Simulation summary

r2SCAN+rVV10 run on Sn2SO2 (space group No. 8) finished: mean distance from O to its 3 nearest neighbours = 2.113 Å, mean distance from S to its 3 nearest neighbours = 2.537 Å
PBEsol+DMFT run on SnGaMn (space group No. 107), (001)-plane biaxial strain: +0.5% finished: largest lasting moment of a d shell in the paramagnet = 3.120 μB, largest instantaneous moment of a d shell = 3.361 μB
r²SCAN run on K2SrCd2S4 (space group C2/m) finished: mean electron effective mass = 0.31 m_e
MACE-MPA-0 (machine-learned potential) run on InGa4AlSb6 (space group P3m1), -4.5% uniaxial strain along [11-20] (remark: without LO-TO splitting) finished: highest zone-center phonon frequency = 288 cm-1
rev-vdW-DF2 run on CuRu2Sc3 (space group No. 123), at the lattice parameters of Ti3Ru2Cu finished: calculated band gap = 0.0 eV
HISS+SOC run on Zr3Sc (space group No. 187) finished: volume = 24 Å³/atom
SCAN run on CdK2GeS4 (space group No. 82) finished: calculated band gap = 2.7 eV
LDA+SOC run on MgYAu2Cd2 (space group P-3m1), +1.5% biaxial strain in the (0001) plane, other dimensions held finished: density of states within about 0.2 eV of the Fermi level = 0.495 states/eV per atom